DFT results

one cobalt adatom on a 1×1 commensurate copper overlayer two atomic layers thick on Ir(111) by r2SCAN+rVV10 (remark: the added element's arrangement is assumed) -> shortest adatom–Cu bond length at the global-minimum site 2.30 Å, z_ad − z_top(clean) at the lowest-energy site 1.12 Å, Bader charge at the most stable site 0.16 e, adatom spin moment magnitude (Hirshfeld) at the preferred adsorption site 2.12 μ_B, energy in the hcp hollow less that in the fcc hollow -0.042 eV
a single Pt adatom on Cu(110) under 1.5% of biaxial tension by r2SCAN+rVV10 -> shortest interatomic distance to Cu at the top of the lowest hopping barrier 2.39 Å, Δz from the clean surface's topmost atom, at the saddle point of the hop with the lowest activation energy 1.14 Å, net Bader charge at the saddle point of the lowest-energy hopping path -0.59 e, absolute Hirshfeld spin moment of the adatom at the saddle point of the easiest hop 0.00 μ_B